Simulation summary

Within r2SCAN meta-GGA, the titanium palladium antimonide Ti10PdSb5 (I422, #97) is found to have a unscreened plasma energy of free electrons of 1.88 eV, a least unscreened plasma energy over polarisations of 1.30 eV, a lowest plasmon of 17.65 eV, a plasmonic quality −ε1/ε2 at 633 nm of 0.02, a sunlight absorbed by an opaque piece of 46 % and a daylight through a 10 nm film of 36 %. Within r2SCAN meta-GGA, the lanthanum copper tin germanide La2Cu2SnGe (P-6m2, #187) is found to have a mean interband ε2 from 800 to 2500 nm of 24. Rh2GeSi (P21/m) was studied in r2SCAN meta-GGA, where its colour CIELAB (L*) equals 75, its colour CIELAB (a*) equals -1, its colour CIELAB (b*) equals -2 and its colour CIELAB (C*) equals 3. C32H28Co3N6O10 (P-1, #2) was studied in r2SCAN+rVV10, where its mean Bader charge (N) equals -1.33 e, its mean Bader charge (H) equals 0.15 e, its mean Bader charge (Co) equals 1.38 e, its mean Bader charge (C) equals 0.39 e and its mean Bader charge (O) equals -1.26 e.